crystal; case; theory; remark; energy to release F into an interstitial site 7.3 Å into 4H-SiC, Fermi level mid-gap in 4H-SiC [eV]; Eb (positive = bound) vs. F_i at 7.3 Å depth in 4H-SiC, EF = E_CBM of 4H-SiC [eV]
C_Si–F complex near the interface between SiO₂ and the polar faces of 4H-SiC; depth 5.8 Å in the 4H-SiC, SiO₂ on Si-face (0001), interface 1; r²SCAN; "one site in one model; not checked against measurements"; -0.15; -0.29